DFT results

amorphous GaZnO_x (Ga/Zn = 1/5), O atom (bonded to 1 Ga and 2 Zn; 2.85 Å from the defect) at an O vacancy (charge +2; the missing O was bonded to 4 Zn; nearest metals Zn at 2.1 Å, Zn at 2.4 Å, Zn at 2.6 Å, Zn at 3.0 Å and Ga at 3.2 Å) by LAK on r2SCAN geometries (remark: such values missed their lab check; a learned potential made the glass; includes a lasting rearrangement of the glass) => NQCC C_Q for ¹⁷O 5.20 MHz
amorphous InGaO_x (In/Ga = 1/1), O atom (bonded to 2 In and 1 Ga; 2.87 Å from the defect) at an O vacancy with one H 2.6 Å away (charge -1; as H on metal; the missing O was bonded to 2 In and 1 Ga; the metals nearest to the vacant site are Ga at 1.6 Å, In at 1.9 Å, In at 2.0 Å, Ga at 3.6 Å and In at 3.7 Å) by r2SCAN meta-GGA (remark: such values missed their lab check; a learned potential made the glass; metals trap two of the electrons, and in HSE06 such forms are almost never as stable as charge +1) => NQCC C_Q for ¹⁷O 4.68 MHz, asymmetry ηQ of the quadrupole coupling tensor 0.50
amorphous InZnO_x (In/Zn = 2/1), O atom (bonded to 3 In; 2.93 Å from the defect) at an O vacancy (charge 0; the missing O was bonded to 2 In and 1 Zn; nearest metals In at 1.5 Å, In at 1.9 Å, Zn at 2.1 Å, Zn at 3.6 Å and In at 3.6 Å) by LAK on r2SCAN geometries (remark: such values missed their lab check; a learned potential made the glass; includes a lasting rearrangement of the glass) => NQCC C_Q for ¹⁷O 4.06 MHz
amorphous 1:2:1 indium-gallium-zinc oxide, O atom (bonded to 1 In and 2 Ga; to 1 In, 2 Ga and 1 Zn without the defect; 2.66 Å from the defect) at an O vacancy holding one H (charge +1; as H on metal; the missing O was bonded to 2 In, 1 Ga and 1 Zn; nearest metals Zn at 2.0 Å, In at 2.2 Å, In at 2.3 Å, Ga at 2.5 Å and In at 3.3 Å) by LAK on r2SCAN geometries (remark: such values missed their lab check; a learned potential made the glass) => NQCC C_Q for ¹⁷O 3.82 MHz
amorphous 1:3:2 indium-gallium-zinc oxide, O atom (bonded to 2 Ga and 1 Zn; 3.11 Å from the defect) at an O vacancy with one H 3.9 Å away (charge -1; as H on metal; the missing O was bonded to 1 Ga and 3 Zn; the metals nearest to the vacant site are Ga at 1.6 Å, Zn at 1.6 Å, Ga at 2.0 Å, Ga at 3.2 Å and Ga at 3.3 Å) by HSE06 on r2SCAN geometries (remark: such values missed their lab check; a learned potential made the glass; it may ionize in a larger cell; metals trap two of the electrons, and in HSE06 such forms are almost never as stable as charge +1) => NQCC C_Q for ¹⁷O -3.65 MHz
amorphous 4:1:1 indium-gallium-zinc oxide, O atom (bonded to 3 In and 1 Zn at 1.99 to 2.34 Å), pristine structure from quench run 6 by r2SCAN with semicore states (remark: such values missed their lab check; a learned potential made the glass) => NQCC C_Q for ¹⁷O 2.51 MHz
amorphous 2:1:3 indium-gallium-zinc oxide, O atom (bonded to 2 Ga and 1 Zn at 1.82 to 2.09 Å), pristine structure from quench run 7 by r2SCAN with semicore states (remark: such values missed their lab check; a learned potential made the glass) => NQCC C_Q for ¹⁷O 5.50 MHz
amorphous In-Ga oxide (In:Ga = 1:2), O atom (bonded to 1 In and 2 Ga at 1.87 to 2.15 Å), defect-free, quenched sample 5 by LAK on r2SCAN geometries (remark: such values missed their lab check; a learned potential made the glass) => NQCC C_Q for ¹⁷O 5.30 MHz
amorphous 3:2:1 indium-gallium-zinc oxide, O atom (bonded to 2 In and 1 Ga; 2.81 Å from the defect) at an O vacancy holding one H (charge -1; as H on metal; the missing O was bonded to 1 In and 2 Ga; nearest metals Ga at 1.8 Å, In at 2.4 Å, Ga at 2.8 Å, In at 3.4 Å and Ga at 3.5 Å) by LAK on r2SCAN geometries (remark: such values missed their lab check; a learned potential made the glass; it may ionize in a larger cell; metals trap two of the electrons, and in HSE06 such forms are almost never as stable as charge +1) => NQCC C_Q for ¹⁷O 4.15 MHz
amorphous GaZnO_x (Ga/Zn = 1/1), O atom (bonded to 2 Ga and 1 Zn at 1.84 to 1.97 Å) (the higher in coupling of 2 such), pristine structure from quench run 5 by r2SCAN with semicore states (remark: such values missed their lab check; a learned potential made the glass) => NQCC C_Q for ¹⁷O 4.90 MHz
amorphous 2:1:1 indium-gallium-zinc oxide, O atom (bonded to 4 In; 2.92 Å from the defect) at an O vacancy (charge +2; the missing O was bonded to 3 In and 1 Ga; nearest metals In at 2.2 Å, In at 2.3 Å, Ga at 2.4 Å, In at 2.5 Å and In at 3.3 Å) by HSE06 on r2SCAN geometries (remark: such values missed their lab check; a learned potential made the glass) => NQCC C_Q for ¹⁷O 2.98 MHz
amorphous In-Ga-Zn oxide (In:Ga:Zn = 1:1:4), O atom (bonded to 1 In and 3 Zn; 3.11 Å from the defect) at interstitial H (charge -1; as H on metal; nearest metals Zn at 1.6 Å, Ga at 2.2 Å, Ga at 2.6 Å, Ga at 3.0 Å and Zn at 3.1 Å) by HSE06 on r2SCAN geometries (remark: such values missed their lab check; a learned potential made the glass; usually not the lowest form at this charge; includes a lasting rearrangement of the glass) => NQCC C_Q for ¹⁷O -3.84 MHz